First-principles data

According to r2SCAN ΔSCF, an O atom (bonded to 1 Ti at 1.95 Å and 2 Zr at 1.99 to 2.49 Å; 2.8 Å from the defect's centre; 2.0 Å into the monoclinic ZrO2(010) from the electrode's outer plane) at F on N's site (in the electrode's outer plane) in a stack of monoclinic ZrO2(010) between TiN(001) electrodes with 5.5 more O per nm² (remark: atoms' shifts narrowly missed their lab check; one small model of the interface) has an O 1s chemical shift relative to the same atom in the absence of the defect of -0.33 eV. At the r2SCAN ΔSCF level, an O atom (neighbours In at 2.09 Å (which has 5 O), In at 2.12 Å (5 O), Ga at 2.16 Å (5 O), In at 2.21 Å (5 O); 2.86 Å from the defect) at interstitial H (charge -1; as H on metal; nearest metals In at 2.0 Å, In at 2.0 Å, Ga at 3.0 Å, Ga at 3.2 Å and In at 3.5 Å) in amorphous InGaO_x (In/Ga = 2/1) (remark: not checked against measurements; a learned potential made the glass; usually not the lowest form at this charge; includes a lasting rearrangement of the glass; without the cell's charged background, about 0.2 eV higher per unit of positive charge) shows an O 1s XPS binding energy shift vs. the mean over O atoms in the defect-free film of 0.26 eV. According to r2SCAN ΔSCF, an O atom (of a hydroxyl; neighbours Zn at 2.01 Å (which has 4 O), Zn at 2.05 Å (4 O), Zn at 2.16 Å (4 O); H at 1.002 Å; 1.0 Å from the defect) at interstitial H (charge +1; as a hydroxyl; nearest metals Zn at 2.3 Å, Zn at 2.3 Å, Zn at 2.4 Å, Zn at 2.6 Å and Zn at 2.9 Å) in amorphous GaZnO_x (Ga/Zn = 1/5) (remark: a learned potential made the glass; without the cell's charged background, about 0.2 eV higher per unit of positive charge) has an O 1s XPS binding energy shift vs. the mean over O atoms in the defect-free film of 1.39 eV. At the r2SCAN ΔSCF level, S incorporated on the O sublattice complexed with Sr incorporated on the Hf sublattice in m-HfO2 (charge 0, on the O site with 3 Hf at 2.04 to 2.14 Å, atom: O with 2 Hf at 1.99 to 2.02 Å and 1 Sr at 2.48 Å, 2.5 Å from the defect) (remark: such values missed their lab check) shows an oxygen 1s core-electron binding energy minus its value at the same site in the defect-free lattice of -0.73 eV, an O 1s core-level shift with respect to the site-averaged pristine bulk value of -0.98 eV, an initial-state contribution to the O 1s core-level shift relative to the same site in the perfect crystal of -0.57 eV and a final-state relaxation contribution to the O 1s BE shift from the perfect-lattice value at the same site of -0.16 eV. According to HSE06 ΔSCF, an O atom (bonded to 3 Al at 1.75 to 1.86 Å; 2.6 Å from the defect's centre; 4.9 Å into the amorphous Al2O3 from the interface) at an O vacancy with added H (charge +3; 4.7 Å into the amorphous Al2O3 from the interface) in a stack of a-Al2O3/a-In3GaZn2O8 stack (remark: atoms' shifts narrowly missed their lab check; one small model of the interface; includes a wider rearrangement of the stack; atoms move off their sites; the passivant doesn't stay bonded at the defect) has an O 1s chemical shift relative to the same atom in the absence of the defect of 2.18 eV. According to HSE06 ΔSCF on r2SCAN geometries, an O atom (neighbours Zn at 1.91 Å (which has 4 O), In at 2.08 Å (5 O), Zn at 2.21 Å (4 O), In at 2.25 Å (6 O); 2.56 Å from the defect) at an O vacancy holding one H (charge -1; as H on metal; the missing O was bonded to 3 In and 1 Zn; nearest metals In at 1.6 Å, In at 2.0 Å, Zn at 2.1 Å, In at 2.7 Å and In at 3.4 Å) in amorphous multicomponent oxide with In, Ga and Zn cations in a mole ratio of 5:1:3 (remark: not checked against measurements; a learned potential made the glass; it may ionize in a larger cell; metals trap two of the electrons, and in HSE06 such forms are almost never as stable as charge +1; without the cell's charged background, about 0.2 eV higher per unit of positive charge) has an O 1s XPS binding energy shift vs. the mean over O atoms in the defect-free film of -0.27 eV. At the HSE06 ΔSCF on r2SCAN geometries level, an O atom (neighbours Zn at 1.90 Å (which has 3 O), Zn at 1.92 Å (3 O), Zn at 1.98 Å (4 O), Zn at 2.01 Å (4 O); 3.5 Å from the defect) at an O vacancy holding one H (charge +1; as H on metal; the missing O was bonded to 1 In and 3 Zn; nearest metals In at 2.0 Å, Zn at 2.1 Å, Zn at 2.3 Å, Zn at 3.1 Å and Zn at 3.2 Å) in amorphous InZnO_x (In/Zn = 1/5) (remark: not checked against measurements; a learned potential made the glass; without the cell's charged background, about 0.2 eV higher per unit of positive charge) shows an O 1s XPS binding energy shift vs. the mean over O atoms in the defect-free film of 0.63 eV. According to HSE06 ΔSCF, an O atom (bonded to 3 Zr at 2.02 to 2.25 Å; 4.0 Å from the defect's centre; 4.8 Å into the amorphous ZrO2 from the interface) at interstitial H (charge -1; 2.0 Å into the amorphous ZrO2 from the interface) in a stack of a-ZrO2/a-Al2O3 stack (remark: atoms' shifts narrowly missed their lab check; one small model of the interface) has an O 1s chemical shift relative to the same atom in the absence of the defect of -0.36 eV. According to HSE06 ΔSCF, an O atom (bonded to 3 Al at 1.74 to 1.85 Å; 2.9 Å from the defect's centre; 1.3 Å into the amorphous Al2O3 from the interface at the N face (000-1) of Al0.25Ga0.75N) at an N dangling bond (backed by two Ga and one Al) with S in place of the N (charge 0; 0.6 Å into the Al0.25Ga0.75N from the interface at the N face (000-1) of Al0.25Ga0.75N) in a stack of Al2O3 on (0001)-oriented Al0.25Ga0.75N (remark: atoms' shifts narrowly missed their lab check; one small model of the interface; the glass has partly ordered) has an oxygen 1s binding energy minus its average over the interior of the amorphous Al2O3 lacking the defect of 0.40 eV. At the HSE06 ΔSCF level, an O atom (bonded to 3 Al at 1.76 to 1.84 Å; 3.4 Å from the defect's centre; 2.3 Å into the amorphous Al2O3 from the interface) at a Ga dangling bond (backed by two As and one O) with added F (charge 0; 0.1 Å into the In0.5Ga0.5As from the interface) in a stack of Al2O3 on the cation-terminated (001) face of In0.5Ga0.5As (remark: atoms' shifts narrowly missed their lab check; one small model of the interface; the alloy is an ordered stand-in) shows an oxygen 1s binding energy minus its average over the interior of the amorphous Al2O3 lacking the defect of -0.27 eV. At the PBEsol ΔSCF on r2SCAN geometries level, an O atom (bonded to 3 Hf at 2.07 to 2.16 Å; 4.0 Å from the defect's centre; 4.4 Å into the monoclinic HfO2(010) from the electrode's outer plane) at C on O's site (1.4 Å outside the electrode's outer plane) in a stack of monoclinic HfO2(010) between W(110) electrodes (remark: atoms' shifts narrowly missed their lab check; one small model of the interface; atoms move off their sites) shows an O 1s chemical shift relative to the same atom in the absence of the defect of -0.13 eV, an O 1s core-level shift in the initial-state approximation, with respect to the same atom in the absence of the defect of -0.13 eV and a final-state term of ΔEB(O 1s) relative to the same atom in the defect-free model of 0.00 eV. At the PBEsol ΔSCF on HSE06 geometries level, an O atom (bonded to 1 Ga at 1.85 Å and 2 In at 2.12 to 2.20 Å; 4.6 Å from the defect's centre; 4.6 Å into the amorphous InGaZnO4 from the interface) at an O vacancy (charge 0; 0.9 Å into the amorphous InGaZnO4 from the interface) in a stack of a-HfO2/a-InGaZnO4 stack (remark: atoms' shifts narrowly missed their lab check; one small model of the interface) shows an O 1s chemical shift relative to the same atom in the absence of the defect of 0.11 eV, an O 1s core-level shift in the initial-state approximation, with respect to the same atom in the absence of the defect of 0.12 eV and a final-state term of ΔEB(O 1s) relative to the same atom in the defect-free model of -0.01 eV. According to LAK ΔSCF on r2SCAN geometries, an O atom (neighbours Ga at 1.87 Å (which has 4 O), Ga at 1.91 Å (4 O), Ga at 1.92 Å (3 O); 3.22 Å from the defect) at an O vacancy (charge 0; the missing O was bonded to 3 Ga; nearest metals Ga at 1.4 Å, Ga at 1.7 Å, Ga at 2.5 Å, Ga at 3.3 Å and Ga at 3.4 Å) in amorphous Ga2O3 (a-Ga2O3) (remark: not checked against measurements; a learned potential made the glass) has an O 1s XPS binding energy shift vs. the mean over O atoms in the defect-free film of 0.15 eV. At the PBEsol ΔSCF on r2SCAN geometries level, Ge on La's site next to a vacancy of O in hexagonal La2O3 [P-3m1] (charge -1, on the O site with 4 La at 2.37 to 2.45 Å, atom: O with 3 La at 2.29 to 2.33 Å, 3.3 Å from the defect) (remark: such values missed their lab check) shows an oxygen 1s core-electron binding energy minus its value at the same site in the defect-free lattice of -0.56 eV and an O 1s core-level shift with respect to the site-averaged pristine bulk value of -0.43 eV. According to HSE06 ΔSCF on r2SCAN geometries, an O atom (neighbours In at 2.10 Å (which has 6 O), In at 2.15 Å (5 O), In at 2.29 Å (5 O), In at 2.42 Å (6 O)) in amorphous InZnO_x (In/Zn = 5/1) (defect-free, quenched sample 5) (remark: not checked against measurements; a learned potential made the glass) has an O 1s XPS binding energy shift vs. the mean over O atoms in the defect-free film of 0.22 eV. At the HSE06 ΔSCF level, an O atom (bonded to 2 Si at 1.59 to 1.60 Å with an angle of 155°; 2.5 Å from the defect's centre; 2.1 Å into the amorphous SiO2 from the interface) at interstitial H (charge -1; 4.1 Å into the amorphous SiO2 from the interface) in a stack of monoclinic HfO2(001) on amorphous SiO2 (remark: atoms' shifts narrowly missed their lab check; one small model of the interface) shows an O 1s chemical shift relative to the same atom in the absence of the defect of -0.55 eV. At the HSE06 ΔSCF level, an O atom (bonded to 2 Si at 1.58 to 1.69 Å with an angle of 145°; 2.3 Å from the defect's centre; 0.9 Å into the amorphous SiO2 from the interface at the C face (000-1) of 4H-SiC) at interstitial H (charge -1; 0.2 Å into the amorphous SiO2 from the interface at the C face (000-1) of 4H-SiC) in a stack of nitrided SiO2 on the polar faces of 4H-SiC (remark: atoms' shifts narrowly missed their lab check; one small model of the interface; atoms move off their sites) shows an O 1s chemical shift relative to the same atom in the absence of the defect of -1.54 eV. At the HSE06 ΔSCF on r2SCAN geometries level, an O atom (neighbours In at 2.12 Å (which has 6 O), In at 2.14 Å (5 O), In at 2.17 Å (6 O), In at 2.29 Å (6 O)) in amorphous multicomponent oxide with In, Ga and Zn cations in a mole ratio of 4:1:1 (defect-free, quenched sample 5) (remark: not checked against measurements; a learned potential made the glass) shows an O 1s XPS binding energy shift vs. the mean over O atoms in the defect-free film of 0.14 eV. At the r2SCAN ΔSCF level, a hydroxyl's O at an O vacancy holding two H (charge +2) in amorphous multicomponent oxide with In, Ga and Zn cations in a mole ratio of 1:3:6 (remark: a learned potential made the glass; without the cell's charged background, about 0.2 eV higher per unit of positive charge; some sites aren't minima in HSE06; some sites include a lasting rearrangement of the glass) shows a mean O 1s binding energy of 8 sites minus that of all O atoms in the defect-free film of 1.54 eV, an O 1s core-level binding energy shift relative to the O average in the defect-free film (minimum over 8 sites) of 1.00 eV and a maximum ΔEB(O 1s) over 8 sites, referenced to the mean for O in the defect-free film of 2.09 eV. At the r2SCAN ΔSCF level, an O atom (neighbours Ga at 1.93 Å (which has 4 O), Ga at 1.94 Å (4 O), In at 2.33 Å (5 O), In at 2.41 Å (5 O); 2.8 Å from the defect) at an O vacancy (charge +2; the missing O was bonded to 3 Ga; nearest metals Ga at 1.7 Å, Ga at 2.3 Å, Ga at 2.3 Å, Ga at 3.4 Å and Ga at 3.6 Å) in amorphous multicomponent oxide with In, Ga and Zn cations in a mole ratio of 1:4:1 (remark: not checked against measurements; a learned potential made the glass; without the cell's charged background, about 0.2 eV higher per unit of positive charge) shows an O 1s XPS binding energy shift vs. the mean over O atoms in the defect-free film of 0.68 eV. At the r2SCAN ΔSCF on r2SCAN+rVV10 geometries level, an O atom (in C3NiO3; bonded to C; O-C 1.14 Å) of the adsorbed product of the step Ni(CO)4 → Ni(CO)3* + CO* on bare Ir(111) (coverage 0.98 per nm²) (remark: not checked against measurements; the product may have lower forms; a charge-transfer final state, so the main line may lie higher) shows an O 1s BE shift (after adding the work function of the surface without adsorbates, reference: O attached to C in Ni(CO)4 vapor) of -2.23 eV and an O 1s BE shift due to final-state effects, referenced to O bound to C in Ni(CO)4 vapor (WF of the adsorbate-free surface added to the BE) of -2.59 eV. At the HSE06 ΔSCF on r2SCAN geometries level, an O atom (neighbours Zn at 1.90 Å (which has 3 O), Zn at 1.95 Å (4 O), Zn at 1.98 Å (4 O), Zn at 2.09 Å (4 O); 2.61 Å from the defect) at an O vacancy (charge +2; the missing O was bonded to 2 In and 2 Zn; nearest metals Zn at 2.1 Å, In at 2.2 Å, In at 2.6 Å, Zn at 2.8 Å and Zn at 3.1 Å) in amorphous multicomponent oxide with In, Ga and Zn cations in a mole ratio of 5:1:6 (remark: not checked against measurements; a learned potential made the glass; without the cell's charged background, about 0.2 eV higher per unit of positive charge) shows an O 1s XPS binding energy shift vs. the mean over O atoms in the defect-free film of 0.83 eV. At the HSE06 ΔSCF on r2SCAN geometries level, an O atom (neighbours Zn at 1.94 Å (which has 4 O), Zn at 1.98 Å (4 O), Zn at 2.02 Å (4 O), In at 2.13 Å (4 O); 2.59 Å from the defect) at an O vacancy holding two H (charge 0; as two H on metals; the missing O was bonded to 1 In and 3 Zn; nearest metals Zn at 1.8 Å, In at 1.8 Å, Zn at 2.2 Å, Zn at 2.7 Å and In at 3.2 Å) in amorphous In-Zn oxide (In:Zn = 1:2) (remark: not checked against measurements; a learned potential made the glass) shows an O 1s XPS binding energy shift vs. the mean over O atoms in the defect-free film of 0.01 eV. According to all-electron r2SCAN ΔSCF on r2SCAN+rVV10 geometries, an O atom (bonded to C) of gaseous carbonyl fluoride (COF2) (isolated molecule) has a ΔBE(O 1s) vs. gas-phase H2O (reference O bonded to 2 H) of 0.62 eV.